DFT results

compound; space group; case; method; remark; result
CuAu-type NbIr; -; -; AM05+SOC; -; "D(E) averaged from about 0.2 eV below to about 0.2 eV above E_F 0.850 states/eV per atom; average band velocity magnitude at E_F 5.777 10⁵ m/s"
K₂SI₃Br₃; No. 42; +1.6% equibiaxial strain in (001); HSE06; -; computed E_g 1.53 eV
GdYP₂; No. 166; +1.2% equibiaxial strain in (0001); PBEsol; -; total magnetic moment per atom 1.74 μB per atom
C₂₄H₁₅AsF₆O₈S₈; No. 2; -; HISS+SOC; -; computed E_g 0.23 eV
CeP5; P21/m; -; PET-OMat-S (machine-learned potential); -; volume per atom 19.6 Å³ per atom
Pb4Cd2O4BrCl3; P1; +0.75% biaxial strain in the (010) plane; r²SCAN+rVV10; -; "hole effective mass m_h* harmonically averaged over directions 1.363 m₀; energy difference ΔE with respect to the unstrained lattice 0.643 meV per atom; ⟨σ_∥⟩ (tension positive) 0.655 GPa"
CaFe₂C₂; No. 139; -; PBEsol; -; formation energy from the elements -0.15 eV/atom
4H-GeC; No. 186; -1.5% strain applied along the [0001] axis; PBEsol; -; "softest optical mode frequency at q = 0 (negative if unstable) 117.0 cm-1; ε_∞ (isotropic average) 7.940; mean long-wavelength refractive index 2.818; signed birefringence (n_ε − n_ω) 0.001"
VTa2TiN4; P3m1; on the lattice of VRu2TiN4; r2SCAN; -; computed E_g 0.00 eV
Mn4NiIr3; I4/mmm; -; MACE-MPA-0 (machine-learned potential); without LO-TO splitting; highest optical phonon frequency at Γ 281 cm-1
ZrCr₂SiC₄; No. 156; -; MACE-MPA-0 (machine-learned potential); -; "C44 43.78 GPa; polycrystalline Poisson's ratio ν (Hill average) 0.350; polycrystalline longitudinal elastic wave velocity v_l 6.566 km s⁻¹; transverse sound velocity v_t of the polycrystalline aggregate 3.152 km s⁻¹; elastic-constant Debye temperature T_D 469.5 K"
LaCeCu2Si2; P-3m1; -; r²SCAN+SOC; -; total magnetic moment per atom 0.15 μB per atom
W₃Se₂Te₄; No. 156; -1.6% strain applied along the [11̄00] axis; r²SCAN+rVV10; -; computed E_g 0.50 eV
Ba₃HfSnO₇; No. 107; -; GW (G0W0@r²SCAN); -; computed E_g 4.74 eV
SnGe₃S₄; No. 47; -; PET-OMAD-S (machine-learned potential); -; formation energy from the elements -0.31 eV/atom
In₃Ga₄P₆As; No. 8; -2.25% equibiaxial strain in (100); HSE06; -; computed E_g 1.90 eV
HfCdMg2; P4/mmm; -; vdW-DF; -; "D(E) averaged from about 0.2 eV below to about 0.2 eV above E_F 0.780 states/eV per atom; average band velocity magnitude at E_F 4.078 10⁵ m/s"
CaScAu₂Ge₂; No. 164; -; r2SCAN; -; formation energy from the elements -0.74 eV/atom
SrCu₂O₂; No. 141; +2% equibiaxial strain in (100); HSE06; doubtful: two programs disagree under PBEsol; m_e* 0.57 m₀
C₃NH₅Br; -; ultrathin sheet; PBEsol; doubtful: two programs disagree under PBEsol; m_e* 6.73 m₀
Ga₃Al₃As₄Sb₂; No. 156; -; r2SCAN; -; formation energy from the elements -0.38 eV/atom
NbNiNO; P4/nmm; -; BEEF-vdW; -; volume per atom 9.7 Å³ per atom
Sr₂Ni₆Sn; No. 12; +0.5% strain applied along the [100] axis; HSE03; -; volume per atom 16.8 Å³ per atom
Si₇Ge₂Sn₅; No. 160; -2.4% equibiaxial strain in (101̄0); r2SCAN; -; volume per atom 24.6 Å³ per atom